Computed values

HSE run on TiGeF6 (space group P213) finished: calculated band gap = 4.93 eV
r²SCAN run on Ir4B (space group Pm) finished: calculated band gap = 0.00 eV
HSE run on LiCuFe3Se4 (space group P-43m) finished: calculated band gap = 2.04 eV
r²SCAN run on Cu2ZrO3 (space group Cm) finished: calculated band gap = 1.96 eV
r²SCAN run on TiVMn4Al2 (space group P4/mmm) finished: calculated band gap = 0.00 eV
r2SCAN+rVV10 run on TiWO5 (space group P21) finished: calculated band gap = 2.09 eV
HSE run on Gd3Y5O12 (space group P1) finished: calculated band gap = 5.40 eV
r2SCAN+rVV10 run on NiTe (space group P-3m1) finished: calculated band gap = 0.00 eV
HSE run on AgCu2AsS4 (space group I-4) finished: calculated band gap = 0.86 eV
r²SCAN run on HfTa2C2 (space group R-3m) finished: calculated band gap = 0.00 eV
HSE run on ordered Hg0.5Zn0.5SnSb2 (space group I-4) finished: calculated band gap = 0.00 eV
r2SCAN+rVV10 run on Pb7SnTe8 (space group Fm-3m) (remark: without spin-orbit coupling) finished: calculated band gap = 0.59 eV
r²SCAN run on InTiO (space group Pmmn) finished: calculated band gap = 0.00 eV
r2SCAN+rVV10 run on ZnMnCrTe3 (space group Imm2) finished: calculated band gap = 0.00 eV
r2SCAN+rVV10 run on Bi2RuO5 (space group P21/c) finished: calculated band gap = 0.00 eV
r²SCAN run on Fe3In (space group Pm-3m) finished: calculated band gap = 0.00 eV